| Compound | System | Method | Remark | Electronic reaction energy [eV] | Reaction free energy with each gas at 1 bar (200 °C) [eV] | Reaction free energy with each gas at 1 bar (300 °C) [eV] | Reaction free energy with each gas at 1 bar (400 °C) [eV] |
|---|---|---|---|---|---|---|---|
| reaction 4 CoAl(s) + Co(iPr-amd)2(g) → 4 AlN(s) + 5 Co(s) + 15/2 C(s) + 17/2 CH4(g) | iPr-amd: N,N'-diisopropylacetamidinate | r2SCAN+rVV10//rev-vdW-DF2 | this method missed its lab check, putting depositions too far uphill | -13.03 | -18.20 | -19.11 | -20.00 |
| reaction TiCpCl3(g) + 15/2 [AlH(CH3)2]2(g) → Al3Ti(s) + AlCp(g) + 10 Al(CH3)3(g) + AlCl3(g) + 15/2 H2(g) | - | rev-vdW-DF2 | this method missed its lab check, putting depositions too far uphill | 5.80 | -2.21 | -3.73 | -5.25 |
| reaction 1/2 [RhCl3]2(g) + 3/2 HCHO(g) → Rh(s) + 3/2 CO(g) + 3 HCl(g) | - | rev-vdW-DF2 | this method missed its lab check, putting depositions too far uphill | -1.08 | -2.84 | -3.15 | -3.46 |
| the reaction MoI4(g) + 3 SiH3N(CH3)2(g) → MoSi2(s) + SiI4(g) + 3 CH3NCH2(g) + 6 H2(g) | - | optB88-vdW//rev-vdW-DF2 | this method missed its lab check, putting depositions too far uphill | 1.57 | -2.34 | -3.01 | -3.69 |
| reaction Ru(dmbd)(CO)3(g) + 10 N2O(g) → Ru(s) + 4 CO2(g) + 5 CO(g) + 5 H2(g) + 10 N2(g) | dmbd: 2,3-dimethylbutadiene | rev-vdW-DF2 | this method missed its lab check, putting depositions too far uphill | -16.53 | -26.87 | -28.69 | -30.52 |
| formation of Si(s) and 2 H2(g) from SiH4(g) | - | optB88-vdW//rev-vdW-DF2 | not checked against measurements | -0.20 | -0.70 | -0.80 | -0.90 |
| Mo(s) formation from Mo(CO)6(g) and 6 N2O(g) with 6 CO2(g) and 6 N2(g) as by-products | - | r2SCAN+rVV10//rev-vdW-DF2 | this method missed its lab check, putting depositions too far uphill | -16.60 | -19.85 | -20.48 | -21.11 |
| reaction Ti(N(CH3)2)4(g) + 1/2 [Al(N(CH3)2)3]2(g) + 1/2 H2(g) → TiAl(s) + 4 HN(CH3)2(g) + 3 CH3NCH2(g) | - | optB88-vdW//rev-vdW-DF2 | this method missed its lab check, putting depositions too far uphill | 6.76 | 2.71 | 1.91 | 1.12 |
| reaction Rh(C2H4)2Cp(g) + 2 Al(CH3)3(g) → RhAl(s) + AlCp(g) + 3/2 CH2CHCCH(g) + 2 C2H4(g) + 6 H2(g) | - | rev-vdW-DF2 | this method missed its lab check, putting depositions too far uphill | 5.23 | -0.12 | -1.00 | -1.88 |
| the reaction 3 Al(C2H5)3(g) + IrF6(g) → IrAl(s) + 2 AlF3(g) + 9 C2H4(g) + 9/2 H2(g) | - | optB88-vdW//rev-vdW-DF2 | this method missed its lab check, putting depositions too far uphill | -7.38 | -15.85 | -17.34 | -18.83 |
| reaction 13 NiSi(s) + Ni(CO)4(g) → 7 Ni2Si(s) + 2 SiO2(s) + 4 SiC(s) | - | RPBE//rev-vdW-DF2 | this method missed its lab check, putting depositions too far uphill | -9.43 | -7.69 | -7.36 | -7.01 |
| reaction CoH(PF3)4(g) + SiH4(g) → CoSi(s) + 4 PF3(g) + 5/2 H2(g) | - | r2SCAN+rVV10//rev-vdW-DF2 | this method missed its lab check, putting depositions too far uphill | 1.65 | -1.77 | -2.41 | -3.04 |
| reaction 7/3 Al(CH3CH(CH2)CH3)3(g) + 1/3 [CuI]3(g) → CuAl2(s) + 1/3 AlI3(g) + 7 CH3C(CH2)CH3(g) + 7/2 H2(g) | - | rev-vdW-DF2 | this method missed its lab check, putting depositions too far uphill | 3.55 | -3.13 | -4.31 | -5.49 |
| reaction Ir(acac)3(g) + 9 HCOOH(g) → Ir(s) + 24 CO(g) + 39/2 H2(g) | acac: acetylacetonate | RPBE//rev-vdW-DF2 | this method missed its lab check, putting depositions too far uphill | 25.80 | -2.00 | -6.69 | -11.40 |
| the reaction 3 Ir(EtCp)(cod)(g) + 5 SiH2I2(g) → Ir3Si5(s) + 3 cyclo[C(CHCH3)CHCHCHCH](g) + 3 CHCCCH(g) + 6 C2H2(g) + 31/2 H2(g) + 10 I(g) | cod: 1,5-cyclooctadiene | RPBE//rev-vdW-DF2 | this method missed its lab check, putting depositions too far uphill | 39.96 | 17.16 | 13.10 | 9.00 |
| reaction 2 Ni(CH2CHCH2)Cp(g) + 4 SiHCl3(g) → Ni2Si(s) + 3 SiCl4(g) + 2 CpH(g) + 2 CH3CHCH2(g) | - | rev-vdW-DF2 | this method missed its lab check, putting depositions too far uphill | -3.57 | -3.95 | -4.08 | -4.19 |
| reaction IrCl(CO)3(g) + SiHCl3(g) + 3/2 H2(g) → IrSi(s) + 3 CO(g) + 4 HCl(g) | - | r2SCAN+rVV10//rev-vdW-DF2 | this method missed its lab check, putting depositions too far uphill | 2.94 | 0.48 | 0.00 | -0.47 |
| the reaction 3 IrF6(g) + 11/2 SiH2Cl2(g) → Ir3Si(s) + 9/2 SiF4(g) + 11 HCl(g) | - | r2SCAN+rVV10//rev-vdW-DF2 | this method missed its lab check, putting depositions too far uphill | -35.22 | -39.30 | -40.12 | -40.94 |
| reaction 3 RhCp(CO)2(g) + 4/3 Si3H8(g) → Rh3Si4(s) + 3 CpH(g) + 6 CO(g) + 23/6 H2(g) | - | r2SCAN+rVV10//rev-vdW-DF2 | this method missed its lab check, putting depositions too far uphill | -1.75 | -6.94 | -7.95 | -8.94 |
| formation of Ni(s) and 4 PF3(g) from Ni(PF3)4(g) | - | RPBE//rev-vdW-DF2 | this method missed its lab check, putting depositions too far uphill | 1.45 | -1.05 | -1.52 | -1.98 |
| reaction NbH3Cp2(g) + 8 SiH3Cl(g) → NbSi2(s) + 2 cyclo[CH(SiH3)CHCHCHCH](g) + 4 SiCl2(g) + 21/2 H2(g) | - | RPBE//rev-vdW-DF2 | this method missed its lab check, putting depositions too far uphill | 4.65 | -0.31 | -1.24 | -2.17 |
| reaction Ru(acac)2(CO)2(g) → Ru(s) + 11/2 C(s) + 3 CO2(g) + 7/2 CH4(g) | acac: acetylacetonate | rev-vdW-DF2 | this method missed its lab check, putting depositions too far uphill | -3.04 | -6.67 | -7.35 | -8.02 |
| the reaction Co(Me-amd)2(g) → Co(s) + 2 CH3NC(CH3)NCH2(g) + H2(g) | Me-amd: N,N'-dimethylacetamidinate | optB88-vdW//rev-vdW-DF2 | this method missed its lab check, putting depositions too far uphill | 1.69 | 0.12 | -0.14 | -0.40 |
| reaction 12 Al(CH3)2Cl(g) + ScBr3(g) → Al3Sc(s) + 6 Al(CH3)Cl2(g) + 3 AlBr(g) + 18 CH3(g) | - | rev-vdW-DF2 | this method missed its lab check, putting depositions too far uphill | 36.94 | 26.77 | 24.99 | 23.23 |